First-principles data

With r²SCAN, we obtain for CuLaPd4Sn2 (space group #166) a L* of 77, an a* of 1, a b* value of 9 and a C* of 9.
Calculations on Ir2LaNbTi (space group #119) with r²SCAN yield a L* of 77, an a* of -2, a b* value of 10 and a C* of 10.
With r²SCAN, we obtain for BaIn (space group #63) a L* of 78, an a* of -1, a b* value of -3 and a C* of 3.
With r²SCAN, we obtain for Ga2Ni2Si (space group #164) a L* of 75, an a* of 1, a b* value of 3 and a C* of 3.